Simulation summary

* amorphous SiO2 with 4.1 F per nm², with adsorbed O2, molecular adsorption, coverage 0.69 nm⁻²: rev-vdW-DF2//r2SCAN+rVV10 (remark: not checked against measurements; one small patch, and a learned potential made the glass; the surface is metastable, as it has a lower form) adsorption energy (negative if bound) -0.16 eV